amorphous In-Zn-O with In:Zn = 1:5, In atom (bonded to 6 O; 2.68 Å from the defect) at an O vacancy holding two H (charge +2; as one H on metal and a hydroxyl; the missing O was bonded to 2 In and 2 Zn; nearest metals Zn at 1.8 Å, In at 2.4 Å, In at 2.4 Å, Zn at 2.8 Å and Zn at 3.6 Å) by LAK on r²SCAN geometries (remark: such values missed their lab check, which had only other elements; a learned potential made the glass; the sign means little, as η is near 1) -> ¹¹⁵In NQCC (C_Q) -184 MHz
SiO₂/4H-SiC(112̄0), Si atom (bonded to 3 C at 1.87 to 1.93 Å and 1 Si at 2.44 Å; 2.1 Å from the defect's centre; 0.7 Å into the 4H-SiC from the interface) at an O vacancy with added H (charge +1; 0.7 Å into the amorphous SiO2 from the interface) in a stack by PBEsol ΔSCF on HSE06 geometries (remark: atoms' shifts narrowly missed their lab check; one small model of the interface; the passivant doesn't stay bonded at the defect; the frozen core made Si's shifts 12% too large in test molecules) -> Si 2p core-level shift (CLS) referenced to the average binding energy inside the 4H-SiC with the defect absent 0.64 eV, initial-state (IS) core-level shift ΔE_IS of Si 2p, with the mean binding energy inside defect-free 4H-SiC taken as zero 0.68 eV, core-hole relaxation contribution to the Si 2p chemical shift vs. the defect-free 4H-SiC interior average -0.04 eV
amorphous Ga-Zn-O with Ga:Zn = 2:1, O atom (bonded to 1 Ga and 2 Zn; 3.77 Å from the defect) at interstitial H (charge +1; as a hydroxyl; nearest metals Ga at 2.5 Å, Zn at 2.6 Å, Ga at 3.2 Å, Zn at 3.3 Å and Ga at 3.3 Å) by r²SCAN (remark: such values missed their lab check; a learned potential made the glass; includes a lasting rearrangement of the glass) -> electric quadrupole coupling constant C_Q of the O-17 nucleus 4.98 MHz, quadrupolar asymmetry parameter η_Q 0.34
breaking of the Ti-O bond in a cluster model of TiO₂, Ti(OH)₃-OTi(OH)₃, on reaction with HF in the aqueous phase, 6 additional explicit H₂O, etchant at 1 mol L⁻¹, path starting with binding of the new group at the metal center by B3LYP-D4/C-PCM (remark: this method missed its lab check; the metal has fewer neighbors than in many solids, so may react far more easily than its film; the metal may hold too few waters; ωB97M-V's barriers on metals are below measured ones; forms with a further bridge, which can be much lower, were left out) -> G(top) − G(bottom) at 25 °C for the two points that set the ωB97M-V barrier 40.8 kJ/mol
α-quartz GeO₂, Mg_Ge, total magnetic moment 0 μB for q = 0 and 1 μB for q = -1, metastable configuration at q = -1 by r²SCAN (remark: it has rearranged away from the named sites; such energies were too low in their lab check) -> vertical excitation energy from the defect level to the CBM, initial charge state -1 2.19 eV, E_em^vert (h⁺ capture, initial q = -1) 2.02 eV
amorphous HfO2 with 6.7 F per nm², surface Hf atom (bonded to 5 O and F, and to F of the adsorbate; 3.2 Å below the adsorbate-free surface's top heavy atom) beside reacted F2 (split into 2 × F (on Hf)), coverage 0.84 per nm² by HSE06 ΔSCF on r²SCAN+rVV10 geometries (remark: its lab check passed, but had no case like this; one small patch, and a learned potential made the glass; the surface is metastable, as it has a lower form; other products may be lower; less sure for a transition metal in a compound) -> hafnium 4f7/2 core-electron binding energy shift (ΔCEBE) from the same level in the substrate 0.34 eV
amorphous phase of In-Ga-Zn-O with 1:3:2 cation stoichiometry, In atom (neighbours O at 2.12, 2.13, 2.14, 2.22, 2.26 and 2.27 Å; nearest metal Zn at 2.98 Å; 3.53 Å from the defect) at an O vacancy (charge +2; the missing O was bonded to 2 Ga; nearest metals Ga at 1.6 Å, Ga at 2.7 Å, Zn at 2.8 Å, Ga at 3.1 Å and In at 3.5 Å) by r²SCAN ΔSCF (remark: not checked against measurements; a learned potential made the glass; includes a lasting rearrangement of the glass; without the cell's charged background, about 0.2 eV higher per unit of positive charge) -> In 3d core-level binding energy shift relative to the In average in the defect-free film -0.46 eV
α-cristobalite SiO2(101) with 4.9 single silanols per nm², reaction O-H* + Ni(dmap)2 → O-Ni(dmap)* + Hdmap (first ligand exchange; dmap = 1-dimethylamino-2-propoxo), 1.63 nm² cell by r²SCAN+rVV10 -> R(H-O) in the transition-state geometry, new bond 1.28 Å, R(Ni-O) in the transition-state geometry, new bond 2.13 Å, transition-state interatomic distance of the O–H bond broken in the reaction 1.13 Å, transition-state interatomic distance of the Ni–O bond broken in the reaction 2.06 Å, transition-state interatomic distance of the Ni–N bond broken in the reaction 2.06 Å, lower bound on the TS imaginary frequency 149 cm^-1
sapphire (Al₂O₃), As_Al, total magnetic moment 1 μB for q = -3 and 0 μB for q = -4, metastable configuration at q = -3 by HISS (remark: one charge is never the lowest (negative U); an unsure charge correction; such values missed their lab check) -> Franck–Condon energy E_FC in final charge state -3, from the ground-state geometry of initial charge state -4 1.67 eV, electron–phonon coupling strength (Huang–Rhys factor) in charge state -3, from the geometry of charge state -4 54, effective mode energy in charge state -3, one-dimensional -3/-4 configuration coordinate 25 meV, Franck–Condon energy E_FC in final charge state -4, from the ground-state geometry of initial charge state -3 2.05 eV, electron–phonon coupling strength (Huang–Rhys factor) in charge state -4, from the geometry of charge state -3 48, effective mode energy in charge state -4, one-dimensional -3/-4 configuration coordinate 37 meV
bare anatase TiO2(101), N atom (bonded to 2 H and N, and to Ti of the surface) of intact adsorbed N2H4, coverage 0.86 per nm² by r²SCAN ΔSCF on r²SCAN+rVV10 geometries -> N 1s core-level binding energy (CLBE, from the surface's pre-adsorption vacuum level, aligned to one measured peak) 406.18 eV
individual Al adatom at the Os(0001) B-step with triangular microfacets by r²SCAN+rVV10 -> E(step foot) − E(terrace) -0.735 eV
SiH₂I₂ on the 2×1 Si(100) surface, each dimer half NH₂- and half H-terminated, with the NH₂ ends all on one side of the row, coverage 0.85 per nm², reacted: split into SiH2I (on N) and I (unbound), 1 I-Si bond opened by RPBE-D3//r²SCAN+rVV10 (remark: not checked against measurements; other products may be lower) -> reaction energy for chemisorption from the gas, with reaction at the surface (negative = exothermic) -0.58 eV